Co₂PtTi (space group No. 123) | r2SCAN meta-GGA | elastic constant (C11): 330 GPa | elastic constant (C12): 170 GPa | elastic constant (C13): 141 GPa | elastic constant (C33): 254 GPa | elastic constant (C44): 155 GPa | elastic constant (C66): 108 GPa
VFe6Si (space group P4/mmm) | r2SCAN meta-GGA | elastic constant (C13): 128 GPa
UPd2Al3 (space group P6/mmm) | r2SCAN meta-GGA | elastic constant (C11): 218 GPa | elastic constant (C12): 75.4 GPa | elastic constant (C13): 72.1 GPa | elastic constant (C33): 256 GPa | elastic constant (C44): 71.5 GPa
Pd₅SbSe₂ (space group No. 139) | r2SCAN+rVV10 | elastic constant (C66): 13.5 GPa
cobalt distannide (space group No. 64) | r2SCAN meta-GGA | elastic constant (C13): 27.3 GPa | elastic constant (C23): 15.2 GPa
Ca2Zn4GaGe3 (space group P-4m2) | r2SCAN meta-GGA | elastic constant (C12): 47.1 GPa | elastic constant (C44): 17.6 GPa
GeLa₂P₃Rh₄ (space group No. 115) | r2SCAN meta-GGA | elastic constant (C66): 31.7 GPa
Au₂SiSrTe₄ (space group No. 23) | r2SCAN+rVV10 | elastic constant (C33): 27.3 GPa